R-3 CaSnF6(01-12) on Fm-3m CaF2(110) / r2SCAN+rVV10 / work of separation (WoS) 0.659 J m⁻² / minimum interfacial distance 2.13 angstrom / interface dipole barrier 1.27 eV
MgO (100) (Fm-3m)/CaS (100) (Fm-3m) junction / r2SCAN+rVV10 with HSE06 band edges / valence band offset of MgO with respect to CaS -1.39 eV / conduction band offset of MgO with respect to CaS 1.91 eV
Im-3m W(110) on Pm-3m ScAl3(100), fit 2 / r2SCAN+rVV10 / work of separation (WoS) 4.10 J m⁻² / minimum interfacial distance 2.55 angstrom / contact potential difference 0.512 eV
monazite-type LaPO4 (010)/W (110) interface / r2SCAN+rVV10 / interlayer distance at the interface 2.18 angstrom
Ti2AlC (0001) (P63/mmc) grown on C (100) (Fd-3m), lattice match 2 / r2SCAN+rVV10 (remark: this method failed a lab check: work of separation) / work of separation (WoS) 5.92 J m⁻²
monoclinic BiScHf2O8 (P2) / GGA-PBEsol / elastic shear modulus 61 GPa / Young modulus 160 GPa
P63/mmc Be(0001) on F-43m BeS(110) / r2SCAN+rVV10 with HSE06 band edges (remark: this method failed a lab check: a barrier's change between two metals on one substrate) / electron Schottky barrier 1.37 eV / hole Schottky barrier 2.71 eV
MgF2 (100) (P42/mnm) grown on HfO2 (110) (Fm-3m), lattice match 2 / r2SCAN+rVV10 / work of separation (WoS) 1.33 J m⁻² / minimum interfacial distance 1.91 angstrom / interface dipole barrier 1.92 eV